First-principles data

Crystal & System & Functional & Result \\
\hline
first transition state in the aqueous cleavage of the Si-O bond of Si(OSiH3)2(OH)-OH (a cluster model of SiO2) by HF with H3PO4 & 3 further explicit waters, etchant at 1 mol/L, its parts already together, associative path; at this point: Si-F forms and H transfer & B3LYP-D4/C-PCM & Si-O distance (bond to the leaving group) 1.655 Å; magnitude of the imaginary frequency 154 cm-1; Si-F distance (forming bond) 2.188 Å; angle between the forming bond and the bond to the leaving group 83 degrees \\
first transition state in the aqueous cleavage of the Si-O bond of Si(OH)F2-OH by H3PO4 with H3O⁺ & 3 further explicit waters, etchant at 1 mol/L, its parts already together, associative path; at this point: Si-O forms & B3LYP-D4/C-PCM & Si-O distance (bond to the leaving group) 1.633 Å; magnitude of the imaginary frequency 54 cm-1; Si-O distance (forming bond) 2.633 Å; angle between the forming bond and the bond to the leaving group 76 degrees \\
exchange reaction SiH(OCH$_3$)$_3$(g) + BH$_3$(g) → SiH$_2$(OCH$_3$)$_2$(g) + BH$_2$OCH$_3$(g) & - & ωB97X-D3(BJ) & Si-O distance (reacting bond in the first reactant) 1.63 Å; Si-O Mayer bond order (reacting bond in the first reactant) 1.19; Hirshfeld charge on the Si in the first reactant 0.50 e; B-H distance (reacting bond in the second reactant) 1.20 Å; B-H Mayer bond order (reacting bond in the second reactant) 0.98; Hirshfeld charge on the B in the second reactant 0.18 e \\
second intermediate in the aqueous cleavage of the Si-O bond of SiF3-OHf(OH)3 (a cluster model of a silicate of Hf) by F⁻ & 3 further explicit waters, etchant at 1 mol/L, associative path; at this point: adduct & B3LYP-D4/C-PCM & Si-O distance (bond to the leaving group) 1.668 Å \\